Simulation summary

NiAgAl2 (R3m), (11-20) surface, 5.7 Å film by r2SCAN meta-GGA -> E_vac − EF 4.4 eV
S (Pm-3m, No. 221), (11-20) slab, film thickness 5.3 Å by DFT (PBEsol) -> mean nearest-neighbour distance 2.413 angstrom, distance between the top and bottom atomic planes of the slab 3.226 angstrom, shortest interatomic contact 2.413 angstrom
ordered Al0.25In0.75P0.5Sb0.5 (Fmm2, No. 42) by PET-MAD-S 1.6 (machine-learned potential) -> bulk elastic modulus 55 GPa
alpha-NaS, (10-10) slab, film thickness 17.5 Å by PBE+D3(BJ) (remark: doubtful: it includes the strain energy of another functional's geometry) -> γ_surf 0.7 J/m²